{"formula": "Al substituting for Mo at the coincidence interface of tetragonal MoSi2(110) with Ti-terminated TiN(111)", "case": "solute coverage 1 atom per 0.71 nm², 4:9 coincidence cell, 0.1° rotation, TiN strained 0.9% and 0.6%", "xc": "RPBE", "remark": "not checked against measurements; an idealized interface, with no sites tried inside the TiN", "ΔE_seg for the lowest-energy segregation site, bulk MoSi2 substitutional reference (negative = attractive) [eV]": -1.92}
{"formula": "B substituting for Si at the metastable form of the coincidence interface of tetragonal MoSi2(110) with O-terminated α-quartz SiO2(0001)", "case": "solute at the most open of the Si sites, 1.59 nm² of interface per solute, matching 9:7 surface unit cells, rotated 19°, SiO2 at 4.4% and 4% strain", "xc": "r2SCAN", "remark": "not checked against measurements; an idealized interface, with no sites tried inside the SiO2; the partner has distorted; the clean interface may be only metastable; the host has moments that may be an artifact", "segregation energy relative to a substitutional site in bulk MoSi2 (negative = favorable segregation) [eV]": -0.26}